Computed values

crystal & symmetry & system & functional & remark & result \\
\hline
Cd₃Mg₂S₃Te₂ & No. 119 & - & r2SCAN & - & bulk elastic modulus 50 GPa \\
CuGaSTe & No. 9 & - & PBEsol & without LO-TO splitting & ω_max(Γ) 322 cm⁻¹ \\
FeMn3Ni3 & R3m & +1.6% uniaxial strain along [0001] & PET-MAD-S 1.6 (machine-learned potential) & - & atomic volume 10 A^3/atom \\
GaAl4P4Bi & R3m & - & TPSS & - & near-Fermi-level density of states (DOS, window half-width ≈ 0.2 eV) 0.089 states/eV per atom \\